Computed values

O-covered Al(100) at a coverage of 9.4 O atoms/nm², starting from the clean surface, 1.27 nm² cell by r2SCAN+rVV10 (remark: a rebuilt layer, which a real surface needn't reach; this method missed its lab check on level shifts) -> E_vac − EF 3.82 eV, shift in work function (ΔΦ) caused by the surface modification -0.60 eV
single Pd atom on suspended single-layer InSe with one V_Se in the top face, at the transition state for passing through by r2SCAN+rVV10 -> out-of-plane position relative to the sheet center plane -1.28 Å, net Bader charge of Pd -0.23 e, μ_Pd (Hirshfeld) 0.00 μ_B, total spin magnetic moment 0 μ_B, shortest Pd–In interatomic distance 2.56 Å, shortest Pd–Se interatomic distance 2.65 Å
a-SiO2 with a surface OH coverage of 4.1 per nm², reaction benzotriazole → C6H4N3* + H* (by N-H scission, opening one of the surface's Si-O bonds), 1.45 nm² cell, gas at 10 Pa by transition-state theory on r2SCAN+rVV10 (remark: this method missed its lab check on sticking probabilities; one patch of a glass that a learned potential made; the product can fall back, so it assumes a further step that takes 1 s; the slab has a lower form; with estimated vibrations) -> common logarithm of the net per-site reaction rate in s⁻¹ at 150 °C, competition from other reactions ignored -11.1, common logarithm of the net per-site reaction rate in s⁻¹ at 250 °C, competition from other reactions ignored -10.6, common logarithm of the net per-site reaction rate in s⁻¹ at 350 °C, competition from other reactions ignored -11.3, common logarithm of the net per-site reaction rate in s⁻¹ at 450 °C, competition from other reactions ignored -11.8
bare TiN(100) surface, reaction Ru(tmm)(CO)3 → Ru(tmm)(CO)2* + CO* (Ru(tmm)(CO)3 = tricarbonyl(trimethylenemethane)ruthenium) at a full inhibitor layer of ethanol (bound by EtOH → C2H5O* + ½ H2; 6.7 per nm²), less one molecule per cell,, 1.78 nm² cell, gas at 10 Pa by transition-state theory on optB88-vdW//r2SCAN+rVV10 (remark: not checked against measurements; with estimated vibrations) -> Arrhenius activation energy Ea with the adsorbed state as initial state, T = 250 °C 1.72 eV, common logarithm of the forward reaction rate coefficient (per second, from the adsorbed state) at 250 °C -5.3, decadic logarithm of the reverse reaction rate constant, k in s⁻¹, at 250 °C 9.4, log10 of forward reaction events per site per second at 250 °C, disregarding the reverse reaction -12.5
wurtzite AlN [P63mc], substitutional Pb impurity at the Al site, charge +1, no free-carrier scattering, 1e20 defects/cm³ by HSE06 (partly with r2SCAN force constants) + T-matrix and Boltzmann transport (remark: the same calculation in r2SCAN missed its lab check on dopants that give free carriers; the defect's scattering is probably a little low; from a small supercell, whose images affect the defect strongly) -> κL (⊥ c, 300 K) 113 W/(m K), lattice thermal conductivity along the c axis at room temperature 119 W/(m K)
In-Ga-Zn oxide (amorphous, 5:1:3 metal atomic ratio), In atom (with a share of the trapped electrons; neighbours O at 2.12, 2.21, 2.22, 2.23 and 2.23 Å; nearest metal Zn at 2.91 Å; 2.06 Å from the defect) at an O vacancy (charge 0; the missing O was bonded to 2 In and 1 Zn; nearest metals In at 1.4 Å, In at 2.1 Å, Zn at 2.2 Å, In at 3.2 Å and Zn at 3.3 Å) by DFT (r2SCAN) (remark: a learned potential made the glass) -> excess s-electron population in the atomic sphere over that of the same atom in the absence of the defect 0.05
H_i defect in amorphous In-Ga-Zn oxide, cation ratio In:Ga:Zn = 1:1:4, charge +1, as a hydroxyl whose O is bonded to Ga at 1.99 Å, Zn at 2.01 Å, Zn at 2.18 Å, with the next O 1.88 Å from H by DFT (r2SCAN) (remark: a learned potential made the glass; this method's wavenumbers just missed their lab check) -> harmonic wavenumber of the O–H stretching mode 3431 cm⁻¹, O-H bond length 0.979 Å, H Bader charge 0.60 e
bare (111)-oriented rhodium surface, C atom (bonded to 2 O and C, and to Rh of the surface) of intact adsorbed CF3COOH, coverage 1.01 per nm² by r2SCAN on r2SCAN+rVV10 geometries -> ground-state Bader charge of C 1.04 e, Bader charge of C with the core hole (hole charge included) 0.10 e, ΔN_Bader of the adsorbate (core-hole state minus ground state, overestimates charge transfer) 0.83
one Au atom on free-standing graphene with a divacancy whose 4 rim atoms are replaced by N and O in turn, where it lands by r2SCAN+rVV10 (remark: this method missed its lab check) -> out-of-plane distance from the centre plane of the sheet 2.33 Å
SiO2 on Si0.75Ge0.25(001) pseudomorphic to Si, Si dangling bond (backed by two Si and one Ge, a model of the Pb1 centre) near the interface, 1.0 Å into the Si0.75Ge0.25 from interface 1, total charge 0, reaction: Si• + HF → Si-F + H by DFT (r2SCAN) (remark: one path at one site in one model; a route with other bond changes is lower; an end point may not be fully relaxed; more than one step, with one saddle converged; not checked against measurements) -> TS energy referenced to the separated reactants, neutral dangling bond and gas-phase HF 1.54 eV
diamond cubic Si [Fd-3m], Zn on Si's site, net spin 2 μB at charge 0 and 1 μB at charge -1 by hybrid DFT (HSE06) (remark: the spin is unsure; the carrier changes its orbital on the way; from an extrapolated curve; such barriers missed their lab check, and real ones can be far lower) -> classical activation energy for electron capture at charge 0, from the CC diagram 0.77 eV, Marcus-theory energy barrier to electron capture, initial charge 0 1.04 eV, classical activation energy for hole capture at charge -1, from the CC diagram 0.14 eV, Marcus barrier for hole capture in charge state -1 0.07 eV
NHN on Ru(10-11) by RPBE//rev-vdW-DF2 (remark: the same calculation in rev-vdW-DF2 missed its lab check) -> E_form using NH3 gas and H2 gas as references 1.29 eV